First-principles data

Calculations on a regular Si-N bond near the interface of nitrided SiO2 on Si(001) (1.5 Å into the amorphous SiO2 from interface 1, total charge 0, reaction: Si-N + H2 → Si-H + H-N) with r²SCAN+rVV10 (remark: one path at one site in one model; may include a change elsewhere in the stack; the reactants have a lower arrangement; not checked against measurements) yield an energy barrier from the initial state to the transition state of 1.92 eV and a reaction energy, ΔE of 0.16 eV.